Calculated properties

zero-bias MIM junction of FE ZrO2(111) (Pca2_1) with Ru(0001) on both sides, 6 cation planes thick, hcp Ru strained to fit the film, abrupt single-domain model, polarization counted from cubic fluorite, polarized from bottom to top, with one O vacancy just under cation plane 2 from the bottom (by its place in the cubic fluorite), on a site that is fourfold in the bulk, one per 46 Å², neutral cell, planes counted from the interface that the polarization points away from / r2SCAN+rVV10 (remark: not checked against measurements; the defect may be spread over several sites) / out-of-plane polar offset Δz(cation–anion) at cation plane 1: -0.23 angstrom / out-of-plane polar offset Δz(cation–anion) at cation plane 2: 0.03 angstrom / out-of-plane polar offset Δz(cation–anion) at cation plane 3: 0.10 angstrom / out-of-plane polar offset Δz(cation–anion) at cation plane 4: 0.14 angstrom / out-of-plane polar offset Δz(cation–anion) at cation plane 5: 0.15 angstrom / out-of-plane polar offset Δz(cation–anion) at cation plane 6: 0.20 angstrom
additional Cl atom in a-Ru70Ta30, in one cell, at the highest saddle of the easiest endless path, with nearby atoms Ru 2.22, Ta 2.30, Ta 2.42, Ru 2.44, Ru 2.61, Ta 2.77, Ta 2.79 Å away, without zero-point energy / r2SCAN meta-GGA (remark: not checked against measurements; a most stable site has a host atom moved to another place, and a lower one may have been missed; for H in metallic glasses such barriers are mostly above the measured ones; a learned potential made the glass) / E_a for diffusion: 1.67 eV
sphalerite zinc telluride, Fe in an interstitial position (Fe_{i}) / r2SCAN+rVV10 (remark: the guest may have taken a host atom's site) / Q_Bader(Fe), q = 0: 0.38 e / Q_Bader(Fe), q = -1: 0.40 e
subsurface O interstitial at the Sc-terminated ScSi(010) surface, axes c < a < b, 1.7 O atoms/nm², most stable site up to 2.15 Å deep / rev-vdW-DF2 (remark: this method missed its lab check on pure metals; run without spin, though it may be magnetic) / O absorption energy relative to H2O(g) − H2(g) (negative if exothermic): -0.61 eV / relative energy (on-surface oxygen taken as zero): 0.88 eV
the reaction SiH3N(CH3)2* → SiH2N(CH3)2* + H* on Si-terminated PtSi(011) (axes b < a < c) precovered with 5.1 F per nm², 1.58 nm² cell / harmonic transition-state theory on optB88-vdW//rev-vdW-DF2 (remark: the same calculation in rev-vdW-DF2 missed its lab check on clean surfaces' barriers; the surface itself rearranges; the layer rearranges into a higher form than its reference, and a lower one may exist; DFT didn't follow the whole path; may be too fast, as any rise to the separated fragments isn't counted) / log10 of the forward rate constant in s⁻¹ at 200 °C: 7.1 / log10 of the forward rate constant in s⁻¹ at 300 °C: 7.9 / log10 of the forward rate constant in s⁻¹ at 400 °C: 8.4
bare Cu(100) slab, intact adsorbed OH, coverage 0.99 per nm² / r2SCAN on r2SCAN+rVV10 geometries / work function with the adsorbate present: 4.21 eV
SiO2 [P3121], cleavage on the (11-20) plane, α-quartz structure, a corrugated cut whose sides interlock by 1.05 Å, with O outermost on both sides / r2SCAN meta-GGA / unrelaxed E_sep (opening δ = 0.15 Å): 0.255 J/m^2 / unrelaxed E_sep (opening δ = 0.3 Å): 0.854 J/m^2 / unrelaxed E_sep (opening δ = 0.45 Å): 1.618 J/m^2 / unrelaxed E_sep (opening δ = 0.56 Å): 2.219 J/m^2 / unrelaxed E_sep (opening δ = 0.6 Å): 2.439 J/m^2 / unrelaxed E_sep (opening δ = 0.8 Å): 3.506 J/m^2
gaseous SBr2, name: sulfur dibromide / binary-encounter-Bethe (BEB) theory on Hartree-Fock orbitals with an ωB97M-V threshold (remark: this method missed its lab check) / total electron-impact ionization cross section at the peak: 11.2 Å²
bilayer of α-In2Se3-type Al2Se3 (fourfold side down) in AbBcA BaAcB stacking, sites lettered from the bottom, anions in capitals / rev-vdW-DF2 (remark: not checked against measurements; rough, as the gap is nearly or fully closed; sensitive to the choice of valence shells) / spacing of the atomic planes bounding the van der Waals gap: 3.254 angstrom
HF-mediated Si–O bond scission in the SiO2 model cluster Si(OH)F2-OSiH3 in water, 1 further explicit water, etchant at 1 mol/L, associative path / r2SCAN-D4/SMD//B3LYP-D4 (remark: this method missed its lab check) / Gibbs energy of activation at 25 °C taken as the largest increase from the reactants or any preceding minimum: 41.5 kJ mol⁻¹ / decadic logarithm of the Eyring–Polanyi rate per bond in s⁻¹ at 25 °C with etchant at 1 mol dm⁻³: 5.5
wurtzite AlN with Y on 8.33% of the cation sites, (0001) film at +1% biaxial strain, one quasi-random Al44Y4N48 cell, lowest unconstrained path found for polarization reversal in 48 formula units / DFT-LDA (remark: not checked against measurements) / activation barrier for ferroelectric switching: 69.9 meV per formula unit
adsorbed zinc cluster of 6 atoms on clean distorted cubic TaN(100), unreacted with the surface / RPBE (remark: the same calculation in r2SCAN+rVV10 missed its lab check; a larger cell may hold a lower, longer shape; a soft, vacancy-free slab, unlike the real crystal) / total energy difference, heaped or upright configuration minus flat-lying configuration: 0.32 eV
pyridine adsorbed on fluorinated monoclinic ZrO2(001), with 7.5 bridging F per nm², coverage 0.93 per nm², intact / r2SCAN+rVV10 / length of the shortest adsorbate-to-surface N-Zr bond: 2.41 angstrom
CH3OH(a) → CH2OH(a) + H(a) on Ru(0001) precovered with 1.3 hexafluoroacetylacetonato ligands/nm², 1.59 nm² cell, hfac: hexafluoroacetylacetonate / r2SCAN+rVV10//rev-vdW-DF2 (remark: not checked against measurements) / reaction energy relative to isolated adsorbed species, without coadsorbate interactions: -0.25 eV
F-Si(110) surface with each top Si atom singly terminated, etch step (*Si)(*SiF)2SiF + NH3(g) → (*Si)(*SiF)2Si(NH2) + HF(g) (NH3 replacing F), 1.25 nm² cell / RPBE//r2SCAN+rVV10 (remark: not checked against measurements) / energy change on adsorption of the intact reactant (negative if bound): -0.19 eV / energy of the separated products relative to the separated reactants: 0.62 eV / adsorbed product complex energy with respect to the isolated reactants: 0.64 eV / desorption energy E_des of the volatile product: -0.02 eV
the gas-phase ligand exchange RhHCl2 + SiH4 → RhH2Cl + SiH3Cl / transition-state theory with Eckart tunneling on ωB97M-V//ωB97X-D3(BJ) (remark: not checked against measurements; the pair may lose H2 instead; needs a change of spin, so may be far slower; a path in another spin may be far faster) / log10 k (k in cm³ molecule⁻¹ s⁻¹, 100 °C, triplet path, high-pressure limit): -23.5 / log10 k (k in cm³ molecule⁻¹ s⁻¹, 200 °C, triplet path, high-pressure limit): -21.4 / log10 k (k in cm³ molecule⁻¹ s⁻¹, 300 °C, triplet path, high-pressure limit): -19.9 / log10 k (k in cm³ molecule⁻¹ s⁻¹, 400 °C, triplet path, high-pressure limit): -18.9
Ge4Se3S [P-1], Mo in an interstitial position (Mo_{i}), an ordered alloy / HSE06 hybrid DFT (remark: a lower state may be missing; less sure for a partly filled d or f shell; this method missed its lab check) / charge-state transition level (3+/2+) referenced to the VBM: 0.54 eV / charge-state transition level (3+/2+) under the CBM: 0.92 eV / charge-state transition level (2+/0) referenced to the VBM: 0.64 eV / charge-state transition level (2+/0) under the CBM: 0.82 eV / charge-state transition level (0/2-) referenced to the VBM: 1.12 eV / charge-state transition level (0/2-) under the CBM: 0.34 eV
C [Fd-3m], Zn on C's site, neutral, 2 unpaired electrons, 1e20 defects/cm³ / HSE06 (partly with r2SCAN force constants) + T-matrix and Boltzmann transport (remark: the same calculation in r2SCAN missed its lab check; leaves out scattering by the defect's spin or reorientation; rough, as its spin state depends on the k-points) / defect contribution to the mean phonon scattering rate at 4 THz: 92 ns⁻¹ / defect contribution to the mean phonon scattering rate at 6 THz: 150 ns⁻¹ / defect contribution to the mean phonon scattering rate at 8 THz: 330 ns⁻¹ / defect contribution to the mean phonon scattering rate at 12 THz: 310 ns⁻¹ / defect contribution to the mean phonon scattering rate at 16 THz: 160 ns⁻¹ / defect contribution to the mean phonon scattering rate at 24 THz: 130 ns⁻¹
the second transition state in the aqueous cleavage of the Si-O bond of Si(OSiH3)2(O⁻)-OSiH3 (a cluster model of SiO2 in an alkali) by HF with H3O⁺, 3 further explicit waters, etchant at 1 mol/L, its parts already together, associative path; at this point: H transfer / B3LYP-D4/C-PCM / length of the Si–O bond to the leaving group: 1.854 angstrom / imaginary frequency (absolute value): 519 cm^-1
cubic zinc sulfide, vacant Zn site (Va_{Zn}), net spin 1 μB at charge -1 and 0 μB at charge -2 / r2SCAN meta-GGA (remark: one charge is never the lowest (negative U); less sure for a partly filled level; this method missed its lab check) / charge-state transition level (-/2-) referenced to the VBM: 0.60 eV / charge-state transition level (-/2-) under the CBM: 2.10 eV
GeS2 (amorphous), reaction Ge-S + H2S → Ge-SH + H-S of one molecule with one Ge-S bond, at one 2.42 Å bond picked for a low product, with the attacked Ge bonded to 2 S, and the leaving S to 2 Ge at an angle of 89° to the bond, at the transition state / r2SCAN+rVV10 (remark: a learned potential made the glass; leaves out any barrier to the bond's final parting) / imaginary vibrational frequency with the remaining glass atoms frozen: 596 cm^-1 / Ge(attacked)–S(leaving) distance: 2.69 angstrom / distance from the molecule-derived S to the attacked Ge site: 2.41 angstrom / d(S_molecule–H_transferred): 1.72 angstrom / distance of the transferred hydrogen atom from the leaving sulfur atom: 1.56 angstrom
reaction Ir(MeCp)(cod)* → Ir(cyclo[C(CH2)CHCHCHCH])(cod)* + H* on Ir(111) precovered with 5.0 O per nm², 1.61 nm² cell, cod: 1,5-cyclooctadiene / harmonic transition-state theory on RPBE//rev-vdW-DF2 (remark: may be too fast, as any rise to the separated fragments isn't counted; the reactant is unbound in this method, so this means little) / log10 of the forward rate constant in s⁻¹ at 200 °C: 3.7 / log10 of the forward rate constant in s⁻¹ at 300 °C: 5.4 / log10 of the forward rate constant in s⁻¹ at 400 °C: 6.5
zinc blende AlN with Be on 25% of the cation sites and Hf on 25% of the cation sites, stress-free, one quasi-random Al24Be12Hf12N48 cell / r2SCAN+rVV10 (remark: not checked against measurements) / total energy relative to the wurtzite structure: 121.7 meV per formula unit
amorphous oxide of In and Zn in the atomic ratio 5:1, In atom (bonded to 6 O at 2.07 to 2.51 Å), defect-free, quenched sample 6 / HSE06 on r2SCAN geometries (remark: such values missed their lab check, which had only other elements; a learned potential made the glass) / ¹¹⁵In C_Q: -246 MHz